AgCa2MoO6 (space group C2/m) by r2SCAN => ⟨dNN⟩ (Ca site, 12-fold coordination) 2.857 Å
BaCaTi2O6 (space group Cm) by r2SCAN => ⟨dNN⟩ (Ca site, 12-fold coordination) 2.751 Å